First-principles data

When the reaction CH3* + H* → CH4(g) (recombinative desorption) at two top atoms that face each other across a trough (In-CH3 and N-H) on otherwise clean InN(10-10) (1.61 nm² cell) is calculated with r2SCAN+rVV10, the zero-point correction to the activation barrier is -0.14 eV and the ZPE correction to the reaction energy, with separated products as the final state is -0.05 eV. When amorphous W$_2$C with one W atom replaced by Y (mean value over the sites sampled) is calculated with r2SCAN (remark: not checked against measurements; a learned potential made the glass; sites were chosen for an easy hop of the host's atom), the binding energy to a neighboring W vacancy (positive = attractive) is 0.71 eV. When an O atom (neighbours Ga at 1.91 Å (which has 4 O), Zn at 1.96 Å (4 O), Zn at 2.04 Å (4 O), Zn at 2.07 Å (4 O); 2.21 Å from the defect) at an O vacancy (charge +2; the missing O was bonded to 2 Ga and 2 Zn; nearest metals Ga at 2.1 Å, Zn at 2.2 Å, Zn at 2.4 Å, Ga at 2.4 Å and Zn at 3.2 Å) in a-InGaZnO (In:Ga:Zn = 2:1:3) (spectral broadening 1 eV, measured ZnO peak used as the energy calibration standard) is calculated with r2SCAN with a full core hole (remark: such values missed their lab check; a learned potential made the glass), the oxygen K-edge photoabsorption onset (defined by σ reaching 0.25 Mb) is 532.00 eV, the centroid energy of the O K-edge absorption spectrum between 528 and 548 eV is 539.00 eV, the photon energy of the 1st of 3 absorption maxima at the oxygen K edge is 533.6 eV, the position of the 2nd of 3 oxygen K-edge absorption peaks is 537.5 eV and the O K-edge XAS peak energy E$_{peak}$ (3rd of 3) is 544.3 eV. When a vacancy of O next to a vacancy of Zr in HfZrO4 (Pc) (on the O site with 2 Hf + 2 Zr neighbours at a mean 2.19 Å, net spin 0 μB at charge +2 and 1 μB at charge +1, in a metastable form at charge +1) is calculated with DD-r2SCAN (remark: a lower electronic state was found; such values missed their lab check), the E$_{em}$^vert (e⁻ capture, initial q = +2) is 0.50 eV. When a substitutional Be impurity at the C site in Mo$_2$C (molybdenum carbide) (No. 60) is calculated with RPBE on r2SCAN geometries (remark: not checked against measurements), the dissolution energy of Be with bulk Be and diamond as reference states is 1.92 eV. We ran r2SCAN-D4//ωB97X-D3(BJ) on the gas-phase ligand exchange SiH(CH3)3 + GeH4 → SiH2(CH3)2 + GeH3CH3 (remark: not checked against measurements) and found that its enthalpy change from reactants to products at 298 K is 19.0 kJ/mol. When the transition state of hydrogen in-diffusion at the (100) surface of molybdenum (10.1 hydrogen adatoms per square nanometer (8 per cell), all left on the surface but the most weakly bound, which is between its best surface site and its best buried site no deeper than 2.15 Å) is calculated with rev-vdW-DF2 (remark: the saddle leads to a state with another adatom moved), the largest atomic displacement in the host lattice caused by all the cell's hydrogen atoms together is 0.61 Å and the elastic energy stored in the cell's host lattice by all its hydrogen atoms is 0.93 eV. We ran HSE06 on a substitutional Pd impurity at the Zn site in B4 ZnO (charge -1, spin 1/2, about Cs symmetry, nucleus: Zn with 4 O at 1.97 to 1.98 Å, 5.05 Å from the atom with the most spin) (remark: the isotropic part lacks core polarization) and found that its a$_{iso}$(⁶⁷Zn) is 3.03 MHz and its axial hyperfine parameter b(⁶⁷Zn) (where A∥ = a + 2b) is 0.27 MHz. We ran r2SCAN with HSE06 band edges on Rh on Ge's site in rutile GeO2 (P42/mnm) (remark: such peaks were too low in GaN) and found that its peak photon energy emitted if hole capture by the -1 charge state is radiative is 1.65 eV. When the reactant complex of the gas-phase abstraction Cu(P(CH3)3)Cp + NH2 → Cu(P(CH2)(CH3)2)Cp + NH3 (multiplicity = 2) is calculated with PBE0-D3(BJ)//ωB97X-D3(BJ) (remark: not checked against measurements), the H − H(separated reactants) at 298 K is -93.7 kJ/mol. When the elementary step H$_2$* → 2H* on Ir(211) with a H precoverage of 9.1 × 10¹⁴ atoms/cm² (in-plane cell area 1.09 nm²) is calculated with rev-vdW-DF2 (remark: a stray imaginary mode, so a lower structure may lie near; the saddle is mainly another motion than the bond's breaking), the r‡(H–H), breaking bond is 0.77 Å, the magnitude of the imaginary vibrational wavenumber at the saddle point, slab kept rigid is 331 1/cm, the transition-state net Bader charge of the adsorbate is 0.03 e and the ZPE difference between transition state and initial state is 0.02 eV. We ran B3LYP-D4/C-PCM on the aqueous cleavage of the Si-O bond of SiH2(SiH3)-OH (a cluster model of silicon) by acid hydrolysis with H3O⁺ (3 additional explicit water molecules, 1 M etchant, associative mechanism) (remark: this method missed its lab check; probably too high, as the hydronium must stay beside the bond) and found that its free-energy increase ΔG at 25 °C between the two states identified by ωB97M-V as setting the barrier is 49.7 kJ/mol. When interstitial Ar in hexagonal MoTe$_2$ is calculated with DD-RSH-CAM (remark: this charge state isn't settled), the nearest-neighbour distance d$_{NN}$ of Ar (neighbour: Te), charge 0 is 2.96 Å. We ran HSE06 on As on Ga's site in β-Ga2O3 (C2/m) (on the Ga site with 6 O neighbours at a mean 2.00 Å, net spin 1 μB at charge +1 and 0 μB at charge 0, in a metastable form at charge +1) (remark: one charge is never the lowest (negative U); from an extrapolated curve; such barriers missed their lab check, and real ones can be far lower) and found that its E$_b$,n (classical, CC diagram, q = +1 before capture) is 0.02 eV. We ran PBE0-D3(BJ)/SMD//B3LYP-D4 on the aqueous cleavage of the Si-Si bond of SiF2-Si on an edge of a ten-atom cage cut from silicon and capped with H, as on a (100) face (a cluster model of silicon) by F⁻ with NH4⁺ (3 further explicit waters, etchant at 1 mol/L, its parts already together, associative path) (remark: this method missed its lab check; no saddle was found, so a constrained structure stands in for it; in ωB97M-V/SMD it lies below a neighboring minimum, so is no barrier from that side) and found that its ΔG(TS2, Si–Si cleavage) vs. separated reactants at 25 °C is 41.3 kJ/mol. We ran r2SCAN+rVV10 on a surface O atom (bonded to 2 Hf, and to Sn of the adsorbate; accepting an H bond from O; 0.6 Å below the adsorbate-free surface's top heavy atom) beside intact adsorbed SnCl4 on hydroxylated m-HfO$_2$($\bar{1}$11) with terminal and bridging OH coverages of 2.3 and 2.3 nm⁻² (adsorbed at an areal density of 0.76/nm²) (remark: a bond of the surface opens) and found that its minimum bond distance r$_{min}$(O–Hf) is 2.17 Å, its max. O-Hf bond distance is 2.28 Å, its bond length between surface O and adsorbate Sn is 1.99 Å and its H-to-acceptor distance in the hydrogen bond received from oxygen is 1.72 Å.